CAM-B3LYP predicts that MgHg2S3 (Cc) (-2.4% uniaxial strain along [010]) has a calculated minimum vertical band gap of 4.183 eV.
HSE gives Ga4Al3P2As5 (R3m) a calculated minimum vertical band gap of 1.798 eV.
DD-r2SCANH gives C4H8N10O8 (P-1) (-3% biaxial strain in the (001) plane) a calculated minimum vertical band gap of 5.403 eV.
HSE predicts that Cd2Ga2O5 (R3m) (+1.8% shear strain between [0001] and [11-20]) has a calculated minimum vertical band gap of 1.350 eV.
r2SCAN+D3(BJ) predicts that beta-KrF2 (at 1 GPa) has a calculated minimum vertical band gap of 3.341 eV.
HSE predicts that hexagonal CaH2 (started as P63/mmc) has a calculated minimum vertical band gap of 3.479 eV and a median optical transition energy of 6.628 eV.
HSE gives BaBe2ZnB2O6F2 (P-3) (at 8 GPa) a calculated minimum vertical band gap of 8.005 eV.
DSH gives CsRbLa2O4 (P-6m2) a calculated minimum vertical band gap of 5.777 eV.